Calculated properties

## C₃MoNTi₃ (R3m, #160), (112̄0) slab, film thickness 6.0 Å
r²SCAN results
E_surf: 3.20 J/m²

## indium(I) selenide (In₂Se) (Cmcm, #63), (001) slab, film thickness 15.0 Å
PET-OMat-S (machine-learned potential) results
E_surf: 0.10 J/m²

## O₄TiW (P2₁, #4), (001) slab, film thickness 5.1 Å
HISS+SOC results
remark: doubtful: it includes the strain energy of another functional's geometry
E_surf: 1.29 J/m²

## NiS₄V₂ (C2/m, #12), (010) slab, film thickness 4.8 Å
DFT-LDA results
remark: doubtful: it includes the strain energy of another functional's geometry
E_surf: 0.98 J/m²

## PdTa₂ (Fmmm, #69), (110) slab, film thickness 13.8 Å
HSE results
remark: doubtful: it includes the strain energy of another functional's geometry
E_surf: 2.58 J/m²

## IrMgNiSc (F4̄3m, #216), (110) slab, film thickness 11.0 Å
GGA-PBEsol results
E_surf: 1.71 J/m²

## Mg₂NbPd₃ (P4/mmm, #123), (110) slab, film thickness 6.2 Å
SG4 results
remark: doubtful: it includes the strain energy of another functional's geometry
E_surf: 1.69 J/m²

## CaNiGa2 (Cmcm), (001) surface, 13.8 Å film
GGA-PBEsol results
E_surf: 1.33 J/m²

## Na (Im-3m), (111) surface, 4.8 Å film
WC results
remark: doubtful: it includes the strain energy of another functional's geometry
E_surf: 0.25 J/m²
experimental value: Na (bcc, Im-3m): mean surface energy = 0.273 J/m² (polycrystal, ultrasonic measurement)

## AlGa₄InSb₆ (Cm, #8), (010) slab, film thickness 13.1 Å
HSE results
E_surf: 0.43 J/m²

## Mo₃Nb₂Ta (P4/mmm, #123), (110) slab, film thickness 4.5 Å
GGA-PBEsol results
E_surf: 2.91 J/m²

## AuMg₂Rh (Fm3̄m, #225), (110) slab, film thickness 6.7 Å
GGA-PBEsol results
E_surf: 1.29 J/m²